Computed values

## interstitial F at the coincidence interface of tetragonal WSi2(110) with Ti-terminated TiN(111), A = 0.71 nm² per solute, coincidence lattice of 4:9 surface meshes, azimuthal rotation 0.2°, TiN strained by 1.2% and 0.4%
DFT-r2SCAN results
remark: not checked against measurements; an idealized interface, with no sites tried inside the TiN; the conductor would break within itself first
free-surface segregation energy from an interstitial site in bulk WSi2 (negative if bound) (solute on the WSi2 fracture surface): -7.11 eV